DFT results

PBE+D3 run on ordered InSe0.5S0.5 (space group #2) (remark: doubtful: it includes the strain energy of another functional's geometry) finished: energy relative to the ordered P21/m structure = -0.891 meV per atom
PET-MAD-S 1.6 (machine-learned potential) run on ordered PtS0.5Se1.5 (space group #6) (remark: doubtful: it includes the strain energy of another functional's geometry) finished: energy relative to the ordered P21/m structure = 3.740 meV per atom